Calculations on the reaction SiH3(g) + H* → SiH4(g) (abstraction by a radical) at a surface Ge atom on H-passivated Ge(110) (in-plane supercell area 1.36 nm²) with r²SCAN+rVV10 (remark: not checked against measurements; the surface has already gained unpaired spins) yield a ΔE_ads before reaction (negative if bound) of -0.16 eV. Calculations on the reaction O-H* + B(OEt)3 → O-B(OEt)2* + EtOH (first ligand exchange) on α-cristobalite SiO2(101) terminated by 4.9 non-geminal single silanol groups per nm² (in-plane supercell area 1.63 nm²) with RPBE//r²SCAN+rVV10 (remark: not checked against measurements) yield a ΔE_ads before reaction (negative if bound) of 0.12 eV, a reaction energy with both reactants and products at infinite separation of -0.01 eV, an E(separated products, best site found) − E(separated reactants) of 0.15 eV, an E_rxn with the gaseous product still adsorbed, relative to the separated reactants of 0.60 eV and a desorption energy of the gaseous product of -0.60 eV. Calculations on the reaction O-H* + Hf(OtBu)4 → O-Hf(OtBu)3* + tBuOH (first ligand exchange) on hydroxylated monoclinic HfO2(-111), with 2.3 terminal OH and 2.3 bridging OH per nm² (1.31 nm² cell) with ωB97M-V//r²SCAN+rVV10 (remark: not checked against measurements) yield a ΔE_ads before reaction (negative if bound) of -3.76 eV, a reaction energy with both reactants and products at infinite separation of -2.07 eV, an E(separated products, best site found) − E(separated reactants) of -2.67 eV, an E_rxn with the gaseous product still adsorbed, relative to the separated reactants of -2.96 eV and a desorption energy of the gaseous product of 0.89 eV. Calculations on the reaction C2H2(g) → C2H2* (addition to dangling bonds; one C atom bonds to each site) at an atom of a step's edge and a top atom bonded to it (bare C and bare Si) on bilayer-stepped 4H-SiC(0001), otherwise H-saturated (in-plane supercell area 2.62 nm²) with rev-vdW-DF2//r²SCAN+rVV10 (remark: not checked against measurements) yield a ΔE_ads before reaction (negative if bound) of -0.54 eV and an energy of the product relative to the separated reactants of -2.86 eV. Calculations on the etch step (*Si)3Si• + CH3F(g) → (*Si)3SiF + CH3(g) (the dangling bond taking F from CH3F) on (111)-oriented silicon in which every top surface atom carries one H atom (A_cell = 1.15 nm²) with HSE06-D3(BJ)//r²SCAN+rVV10 with a ωB97M-V cluster correction (remark: not checked against measurements) yield an energy of adsorption before reaction (negative = favourable) of -0.14 eV, an E_rxn (non-interacting products minus non-interacting reactants) of -0.94 eV, an energy of reaction from infinitely separated reactants to surface-bound products prior to desorption of -1.06 eV and a desorption energy of the gas-phase product of 0.12 eV. Calculations on the ligand transfer F* + HCl → Cl* + HF, which hands Cl to a top Mg atom (originally bonded to 5 F) on MgF2(110) (1.58 nm² slab cell) with RPBE//r²SCAN+rVV10 (remark: not checked against measurements) yield an adsorption energy of the reactant in the initial state, negative when bound of -0.32 eV. Calculations on the etch step CCl4(g) → CCl3 (on 2 Co) + Cl (on 3 Co), where the CCl3 is held only through its Cl, with no bond from its C to the surface (CCl4 breaking its C-Cl bond) on clean Co(0001) (0.84 nm² slab cell) with r²SCAN+rVV10 (remark: not checked against measurements) yield an adsorption energy of the reactant in the initial state, negative when bound of -0.95 eV. With HSE06-D3(BJ)//r²SCAN+rVV10, we obtain for the reaction O-H* + InCl3 → O-InCl2* + HCl (first ligand exchange) on hydroxylated rutile SnO2(110), with 4.7 terminal OH and 4.7 bridging OH per nm² (1.29 nm² cell) (remark: not checked against measurements; sensitive to the slab's thickness) a ΔE_ads before reaction (negative if bound) of -1.94 eV and an E(separated products, best site found) − E(separated reactants) of -0.72 eV. Calculations on the etch step (*Si)2(*SiH)GeH + HF(g) → (*Si)2GeHF + *SiH2 (HF breaking the Ge-Si dimer bond) on Si0.5Ge0.5(100)-(2×1), with one H on each dimer atom (at a site where one Ge atom starts bonded to H at 1.54, Si at 2.40, Si at 2.41, Si at 2.44 Å, 1.22 nm² cell) with ωB97M-V//r²SCAN+rVV10 (remark: not checked against measurements; one random arrangement of the alloy) yield an adsorption energy of the reactant in the initial state, negative when bound of -0.15 eV and an E(product) − E(separated reactants) of -0.44 eV. With HSE06-D3(BJ)//r²SCAN+rVV10, we obtain for the etch step (*N)2(*NH)SiF + MeOH(g) → (*N)2SiF(OCH3)···*NH2 (MeOH adding across the Si-N back bond (to *NH)) on β-Si3N4(0001) with 6.0 NH2 and 6.0 NH per nm² (1.50 nm² cell) (remark: not checked against measurements) an adsorption energy of the reactant in the initial state, negative when bound of -0.47 eV and an E(product) − E(separated reactants) of 0.69 eV. Calculations on the reaction NH3(g) → NH2* + H* (dissociative adsorption; NH2 goes to the Ga atom and H to the N atom) at two bonded surface atoms (bare Ga and bare N) on clean Al0.5Ga0.5N(10-10) (1.27 nm² cell) with HSE06-D3(BJ)//r²SCAN+rVV10 (remark: not checked against measurements; one random arrangement of the alloy; the adsorbed state is at another site) yield a ΔE_ads before reaction (negative if bound) of -1.98 eV. With r²SCAN+rVV10, we obtain for the reaction O-H* + MoO2Cl2 → O-MoO2Cl* + HCl (first ligand exchange) on hydroxylated (111) surface of bixbyite-type In2O3, bearing 3.4 bridging OH groups per square nanometre (in-plane supercell area 1.78 nm²) (remark: not checked against measurements; a more strongly bound state lies off this path) a ΔE_ads before reaction (negative if bound) of -2.05 eV.